DFT results

Compound & Space group & Theory & Formation energy from the elements [eV atom⁻¹] \\
\hline
tetragonal Sr$_{2}$Ca$_{2}$P$_{2}$S & I4/mmm & r²SCAN-L & -1.35 \\